Simulation summary

## cubic Ba3SnO5 [P-43m]
DD-RSH-CAM results
calculated VBM–CBM gap: 3.8 eV

## rhombohedral NbGaO2 [R-3m]
DFT-HSE06 results
calculated VBM–CBM gap: 0.0 eV

## monoclinic Cd6S3SeTe2 [Cm]
DFT-PBEsol results
calculated VBM–CBM gap: 0.2 eV

## NiAs-type magnesium telluride [P63/mmc], +4.5% biaxial strain in the (0001) plane
DFT-HSE06 results
calculated VBM–CBM gap: 1.2 eV
expt.: unstrained MgTe (phase not stated): band gap 3.49 eV